First-principles data

r²SCAN predicts that a neutral missing Al atom (v_{Al}) in AlScN2 (Pmc21) (32-site supercell, all Δμ = 0 relative to the elemental phases) (remark: doubtful: it includes the strain energy of another functional's geometry) has a defect formation energy of 7.1 eV. DFT-LDA predicts that As incorporated on the S sublattice (As_{S}) in Y2S2Se (Immm) (1 of 14 replaced) (remark: doubtful: it includes the strain energy of another functional's geometry) has a substitution energy of 3.5 eV.